First-principles data

crystal & symmetry & case & functional & remark & result \\
\hline
intermetallic Sr$_2$Au$_5$Al$_5$ & Pmmm & $\mathrm{Cu_{Au}}$ (next to 6 Al), 1 out of 10 & WC & - & average DOS within approximately ±0.4 eV of the Fermi level 0.373 states/eV per atom \\
fergusonite lutetium niobate & - & $\mathrm{Sb_{Nb}}$, 1 out of 4 & DFT (r2SCAN) & doubtful: it includes the strain energy of another functional's geometry & substitutional energy 5.2 eV \\